Calculations on the (101) surface of Zn2Ti3O8 [P21, No. 4] with r2SCAN meta-GGA yield a surface energy γ of 0.3 J/m2.

Calculations on the (111) surface of Mg2BeB2C3 [Amm2, No. 38] with r²SCAN+rVV10 yield a surface energy γ of 1.4 J/m2.

Calculations on the (110) surface of Cr2IrO6 [P42/mnm, No. 136] with r2SCAN meta-GGA yield a surface energy γ of 1.3 J/m2.

Calculations on the (110) surface of In2Se2S [Cc, No. 9] with r²SCAN+rVV10 yield a surface energy γ of 0.5 J/m2.